Simulation summary

crystal & system & method & remark & result \\
\hline
In-Zn-O in the amorphous phase (In:Zn at. ratio 1:3) & hydroxyl's O at interstitial H (charge +1) & r2SCAN with half a core hole & such values missed their lab check; a learned potential made the glass; some sites include a lasting rearrangement of the glass & ΔE_onset (O K-edge XAS, same atom with defect minus without, max over 31 sites) 2.54 eV; O K-edge onset shift std. dev. (1σ, 31 sites) 0.35 eV; mean shift of the O K-edge absorption onset for the 6 sites coordinated by 2 In and 1 Zn, relative to the same atom in the defect-free structure 1.72 eV; mean shift of the O K-edge absorption onset for the 4 sites coordinated by 1 In and 1 Zn, relative to the same atom in the defect-free structure 1.79 eV; mean shift of the O K-edge absorption onset for the 8 sites coordinated by 1 In and 2 Zn, relative to the same atom in the defect-free structure 2.04 eV; averaged shift in the absorption threshold energy of the O K edge relative to the same atom without the defect, 12 sites bonded to 3 Zn 2.02 eV \\
InGaZnO4 (amorphous, low density, 5.24 g/cm³) & O atom (of a hydroxyl; neighbours Ga at 1.86 Å (which has 4 O), Ga at 1.93 Å (4 O); H at 0.997 Å; 1.0 Å from the defect) at interstitial H (charge +1; as a hydroxyl; nearest metals Ga at 2.4 Å, Ga at 2.5 Å, Zn at 2.9 Å, Zn at 3.1 Å and Ga at 3.2 Å) & r2SCAN with a full core hole & such values missed their lab check; a learned potential made the glass & O K-edge XAS onset shift vs. the same atom in the defect-free structure 1.58 eV; O K-edge XANES centroid shift (same atom, with defect minus without) 1.11 eV \\
a-InGaZnO (In:Ga:Zn = 10:1:1) & O atom (neighbours In at 2.13 Å (which has 5 O), In at 2.14 Å (5 O), In at 2.29 Å (5 O), In at 2.29 Å (5 O); 2.79 Å from the defect) at an O vacancy (charge +2; the missing O was bonded to 3 In and 1 Zn; nearest metals In at 2.0 Å, Zn at 2.2 Å, In at 2.2 Å, In at 2.9 Å and Zn at 3.1 Å) & LAK with a full core hole on r2SCAN geometries & such values missed their lab check; a learned potential made the glass; includes a lasting rearrangement of the glass & O K-edge XAS onset shift vs. the same atom in the defect-free structure 0.37 eV; O K-edge XANES centroid shift (same atom, with defect minus without) -0.06 eV \\
a-InGaZnO (In:Ga:Zn = 1:3:6) & O atom (of a hydroxyl; neighbours Zn at 2.01 Å (which has 4 O), Zn at 2.01 Å (4 O), Ga at 2.03 Å (5 O); H at 0.997 Å; 1.0 Å from the defect) at interstitial H (charge +1; as a hydroxyl; nearest metals Zn at 2.3 Å, Zn at 2.4 Å, Ga at 2.5 Å, Zn at 2.6 Å and Ga at 2.7 Å) & r2SCAN with half a core hole & such values missed their lab check; a learned potential made the glass & O K-edge XAS onset shift vs. the same atom in the defect-free structure 1.88 eV; O K-edge XANES centroid shift (same atom, with defect minus without) 1.22 eV \\
In-Zn-O in the amorphous phase (In:Zn at. ratio 1:5) & O atom (of a hydroxyl; neighbours Zn at 2.01 Å (which has 4 O), Zn at 2.14 Å (4 O), In at 2.49 Å (6 O); H at 0.976 Å; 0.98 Å from the defect) at interstitial H (charge +1; as a hydroxyl; nearest metals Zn at 2.4 Å, Zn at 2.4 Å, Zn at 2.6 Å, Zn at 2.6 Å and In at 2.7 Å) & LAK with a full core hole on r2SCAN geometries & such values missed their lab check; a learned potential made the glass & O K-edge XAS onset shift vs. the same atom in the defect-free structure 1.97 eV; O K-edge XANES centroid shift (same atom, with defect minus without) 0.85 eV \\
amorphous In-Ga-Zn oxide (In:Ga:Zn = 3:2:1) & O atom (neighbours Ga at 1.83 Å (which has 4 O), Ga at 1.88 Å (4 O), Ga at 1.92 Å (5 O); 2.4 Å from the defect) at an O vacancy (charge 0; the missing O was bonded to 2 In and 2 Ga; nearest metals In at 1.9 Å, Ga at 2.2 Å, In at 2.3 Å, Ga at 2.4 Å and In at 2.9 Å) & r2SCAN with a full core hole & such values missed their lab check; a learned potential made the glass & O K-edge XAS onset shift vs. the same atom in the defect-free structure 0.00 eV; O K-edge XANES centroid shift (same atom, with defect minus without) -0.04 eV \\
Ga-Zn-O in the amorphous phase (Ga:Zn at. ratio 5:1) & O atom (of a hydroxyl; neighbours Ga at 1.85 Å (which has 4 O), Zn at 2.12 Å (4 O); H at 0.982 Å; 0.98 Å from the defect) at interstitial H (charge +1; as a hydroxyl; nearest metals Ga at 2.3 Å, Zn at 2.4 Å, Zn at 2.8 Å, Ga at 3.0 Å and Ga at 3.3 Å) & r2SCAN with a full core hole & such values missed their lab check; a learned potential made the glass & O K-edge XAS onset shift vs. the same atom in the defect-free structure 1.68 eV; O K-edge XANES centroid shift (same atom, with defect minus without) 0.50 eV \\
amorphous Ga-Zn oxide (Ga:Zn = 1:5) & O atom (neighbours Ga at 1.85 Å (which has 4 O), Zn at 1.91 Å (4 O), Zn at 1.98 Å (3 O); 2.44 Å from the defect) at an O vacancy (charge 0; the missing O was bonded to 1 Ga and 3 Zn; nearest metals Zn at 1.3 Å, Zn at 1.6 Å, Zn at 1.8 Å, Ga at 2.3 Å and Zn at 3.3 Å) & r2SCAN with half a core hole & such values missed their lab check; a learned potential made the glass & O K-edge XAS onset shift vs. the same atom in the defect-free structure -0.51 eV; O K-edge XANES centroid shift (same atom, with defect minus without) -0.01 eV \\
In-Ga-O in the amorphous phase (In:Ga at. ratio 2:1) & O atom (neighbours Ga at 1.99 Å (which has 4 O), In at 2.16 Å (5 O), In at 2.20 Å (5 O), In at 2.28 Å (4 O); 3.99 Å from the defect) at an O vacancy (charge 0; the missing O was bonded to 3 In; nearest metals In at 1.7 Å, In at 2.0 Å, In at 2.2 Å, In at 3.2 Å and In at 3.3 Å) & r2SCAN with half a core hole & such values missed their lab check; a learned potential made the glass & O K-edge XAS onset shift vs. the same atom in the defect-free structure 0.45 eV; O K-edge XANES centroid shift (same atom, with defect minus without) 0.05 eV \\
amorphous Ga-Zn oxide (Ga:Zn = 1:1) & O atom (neighbours Ga at 1.81 Å (which has 4 O), Ga at 1.83 Å (4 O), Zn at 2.04 Å (4 O); 2.28 Å from the defect) at an O vacancy (charge +2; the missing O was bonded to 1 Ga and 3 Zn; nearest metals Zn at 2.0 Å, Zn at 2.3 Å, Zn at 2.5 Å, Ga at 3.2 Å and Ga at 3.2 Å) & LAK with a full core hole on r2SCAN geometries & such values missed their lab check; a learned potential made the glass; includes a lasting rearrangement of the glass & O K-edge XAS onset shift vs. the same atom in the defect-free structure 0.38 eV; O K-edge XANES centroid shift (same atom, with defect minus without) 0.59 eV \\
amorphous In-Ga-Zn oxide (In:Ga:Zn = 2:3:1) & O atom (of a hydroxyl; neighbours Ga at 2.02 Å (which has 5 O), Ga at 2.06 Å (5 O), Zn at 2.06 Å (5 O); H at 0.985 Å; 0.98 Å from the defect) at interstitial H (charge +1; as a hydroxyl; nearest metals Ga at 2.6 Å, Zn at 2.6 Å, Ga at 2.6 Å, Ga at 2.9 Å and Ga at 3.3 Å) & LAK with a full core hole on r2SCAN geometries & such values missed their lab check; a learned potential made the glass & O K-edge XAS onset shift vs. the same atom in the defect-free structure 1.67 eV; O K-edge XANES centroid shift (same atom, with defect minus without) 0.94 eV \\
amorphous In2O3 & O atom (neighbours In at 2.11 Å (which has 5 O), In at 2.19 Å (6 O), In at 2.31 Å (6 O), In at 2.34 Å (6 O), In at 2.62 Å (6 O); 2.44 Å from the defect) at an O vacancy (charge +2; the missing O was bonded to 3 In; nearest metals In at 2.2 Å, In at 2.3 Å, In at 2.4 Å, In at 3.1 Å and In at 3.2 Å) & r2SCAN with half a core hole & such values missed their lab check; a learned potential made the glass & O K-edge XAS onset shift vs. the same atom in the defect-free structure -0.01 eV; O K-edge XANES centroid shift (same atom, with defect minus without) -0.28 eV \\
Ga-Zn-O in the amorphous phase (Ga:Zn at. ratio 2:1) & O atom (neighbours Ga at 1.89 Å (which has 4 O), Ga at 1.92 Å (4 O), Ga at 1.94 Å (4 O); 2.19 Å from the defect) at an O vacancy (charge +2; the missing O was bonded to 3 Ga; nearest metals Ga at 1.7 Å, Ga at 1.9 Å, Ga at 2.5 Å, Ga at 3.3 Å and Zn at 3.3 Å) & LAK with a full core hole on r2SCAN geometries & such values missed their lab check; a learned potential made the glass; includes a lasting rearrangement of the glass & O K-edge XAS onset shift vs. the same atom in the defect-free structure 0.44 eV; O K-edge XANES centroid shift (same atom, with defect minus without) -0.31 eV \\